Computed values

At the DFT (r2SCAN) level, a (110) film of TaNbSi (about 9 Å thick ({112} on the underlying tetragonal axes)) shows an E_vac − EF of 3.91 eV. According to DFT (LDA), a nanosheet of MnSnS4 (P2/m) (layer count 1) has a cleavage energy of 0.32 J/m^2. At the hybrid DFT (HSE06) level, a neutral Sr vacancy defect (Vac_Sr) (site 1 of 2) in Sr3NbFe2O9 (P-3m1) (45-site supercell) shows an average DOS within approximately ±0.4 eV of the Fermi level of 0.052 states/eV per atom, a spin polarization near the Fermi level of 98.95 %, a total spin magnetic moment of the cell of 25 μ_B and a largest on-site spin moment of 3.766 μ_B. According to DFT-PBEsol, Pd5Ni2 (I4/mmm) (remark: without LO-TO splitting) has a top zone-centre optical mode of 257 cm-1. According to hybrid DFT (HSE06), AgZn4(110) surface (I4/m) (13.0 Å thin film) has a calculated band-gap energy of 0.00 eV. According to r2SCAN+SOC, Nb4SnC2S(11-20) surface (P-6m2) (4.9 Å thin film) (remark: doubtful: it includes the strain energy of another functional's geometry) has a surface energy of 2.00 J/m^2. According to DFT-PBEsol, LaY3Ni14 (R3m) has an average DOS within approximately ±0.4 eV of the Fermi level of 1.009 states/eV per atom, a spin polarization near the Fermi level of -15.15 %, a largest on-site spin moment of 0.293 μ_B and an enthalpy of mixing ΔH_mix from the R-3m end members Y2Ni7 and La2Ni7 of 8.125 meV atom⁻¹. According to DFT (r2SCAN), MnCo4Pd (P2/m) has a volume per atom of 12.2 A^3/atom. According to hybrid DFT (HSE06), Ta3NbO8F4 (Pmm2) has a calculated band-gap energy of 3.79 eV. According to DFT (r2SCAN), CaAgGa4(110) surface (C2/m) (10.2 Å thin film) has an average nearest-neighbor distance of 2.658 Å, a height difference between the highest and lowest nuclei in the film of 9.150 Å and a shortest interatomic contact of 2.549 Å. At the DFT (r2SCAN) level, the (11-20) surface of Ca2Mg2Cu (R-3m) (7.8 Å film) shows an E_vac − EF of 3.35 eV. At the r2SCAN+D4 level, InGaNAs(110) surface (Pmc21) (6.6 Å thin film) shows an electron affinity χ of 4.14 eV. At the hybrid DFT (HSE06) level, a Be dopant on a Mg site (Be_Mg) (site 3 of 3) in Mg5P8 (C2/m) (1 of 20 replaced) shows a calculated widest DOS gap near the Fermi level EF of 1.160 eV and a calculated E_LUMO − E_HOMO of 1.160 eV. According to DFT-PBEsol, UIrSn(10-10) surface (P-62m) (12.6 Å thin film) has a magnetic moment of 0.71 μB per atom. At the DFT (r2SCAN) level, a neutral Mn vacancy (site 1 of 4) in NbMn8Ru3 (P3m1) (36-atom cell) shows an average DOS within approximately ±0.4 eV of the Fermi level of 1.108 states/eV per atom. According to rev-vdW-DF2, the (100) surface of SrMgAu5 (I-4m2) (3.6 Å film) has a calculated band-gap energy of 0.00 eV. At the HSE03+SOC level, Mg2AuSn(110) surface (P4/mmm) (13.8 Å thin film) shows an average DOS within approximately ±0.2 eV of the Fermi level of 0.315 states/eV per atom. According to hybrid DFT (HSE06), the (11-20) surface of InGa3AsSb3 (R3m) (8.6 Å film) (remark: doubtful: it includes the strain energy of another functional's geometry) has a surface energy of 0.42 J/m^2. At the DFT (r2SCAN) level, a Sn dopant on a Ge site (Sn_Ge) in Ti4GeN3 (P63/mmc) (dopant: Sn, 25%) shows a lattice parameter a of 3.017 Å, a cell length c of 22.88 Å, an average nearest-neighbor distance at the 12-coordinate dopant site of 2.971 Å and a relative change in mean atomic volume of 1.604 %. According to DFT-PBEsol, Ca2Cu3(11-20) surface (P-3m1) (8.2 Å thin film) has an E_vac − EF of 3.38 eV. At the hybrid DFT (HSE06) level, Ta substituting for Mo in V2MoAl (P42/mmc) (1 in 8) (remark: doubtful: the cell isn't fully relaxed) shows an average DOS within approximately ±0.4 eV of the Fermi level of 0.684 states/eV per atom. According to hybrid DFT (HSE06), TiPt5(100) surface (Cmmm) (9.7 Å thin film) (remark: doubtful: it includes the strain energy of another functional's geometry) has a surface energy of 2.29 J/m^2. According to DFT (LDA), a neutral Se-on-S antisite (site 1 of 4) in Cd2SSe (R3m) (48-atom cell, from the pure elements) (remark: doubtful: it includes the strain energy of another functional's geometry) has an E_f of 0.12 eV. According to PET-OMat-S (machine-learned potential), Sr2Zn2In5Ga (Amm2) has a Hill shear modulus of 20.90 GPa, an aggregate Young's modulus Y (VRH) of 53.33 GPa, a maximum zone-centre phonon frequency ω_max of the modelled cell of 204.9 cm-1, an enthalpy of mixing ΔH_mix from the I4mm end members SrZnIn3 and SrZnGa3 of -1.496 meV atom⁻¹, a Poisson's ratio (Voigt–Reuss–Hill average) of 0.276 and a speed of sound (longitudinal, polycrystalline) of 3.328 km s⁻¹.